formula, case, theory, shortest distance from the molecule's Cl to the surface's W [Å], shortest distance from the molecule's Hf to an inhibitor's O [Å], height of the precursor's Hf above the undisturbed layer's top heavy atom [Å], net Bader charge of the adsorbed molecule [e]
bare W(110), "HfCl4 adsorbed on a full inhibitor layer of CF3COOH (bound by CF3COOH → C2OF3* + O* + ½ H2; 3.4 per nm²), 1.48 nm² cell", r2SCAN+rVV10, 2.59, 2.16, -0.3, 0.16